Compound, Symmetry, Case, Method, Remark, Result
SrPdSi, P213, -, r2SCAN + SOC, "The undoped crystal's own electrons and holes change the coefficient by 10 μV/K or more up to 10²¹ per cm³ at 300 K, up to 10²¹ at 600 K and up to 10²¹ at 900 K, and the second set's often at heavier doping and lower temperature too. Those values hang on the overlap, and on giving electrons and holes the same relaxation time. HSE06 gives these bands no gap", undoped Seebeck coefficient with scattering by density of states (300 K) 4 μV/K; undoped Seebeck coefficient with scattering by density of states (600 K) 8 μV/K; undoped Seebeck coefficient with scattering by density of states (900 K) 13 μV/K
TiSi2-type TiGe2, -, -, r²SCAN, -, highest mode slope 4.2 cm-1/GPa; highest mode Gruneisen parameter 1.61; least Gruneisen parameter of modes from 50 cm-1 0.8; bulk modulus 119 GPa
CrTeSe4, C2/m, at 300 K, r2SCAN+rVV10, -, lattice thermal conductivity (a) 3.5 W/(m K); lattice thermal conductivity (b) 13 W/(m K); lattice thermal conductivity (c) 11 W/(m K)
AlB2-type MgB2, P6/mmm, electron transport, r2SCAN + SOC, "The undoped crystal's own electrons and holes change the coefficient by 10 μV/K or more up to 10²¹ per cm³ at 300 K, up to 10²¹ at 600 K and up to 10²¹ at 900 K, and the second set's often at heavier doping and lower temperature too. Those values, of which some even have their sign reversed, hang on the overlap, and on giving electrons and holes the same relaxation time. r2SCAN can close a real gap. HSE06 gives these bands no gap", Seebeck coefficient at 300 K (doping 1e+18 per cm³) 3 μV/K; Seebeck coefficient at 300 K (doping 1e+19 per cm³) 3 μV/K; Seebeck coefficient at 300 K (doping 1e+20 per cm³) 3 μV/K; Seebeck coefficient at 300 K (doping 1e+21 per cm³) 3 μV/K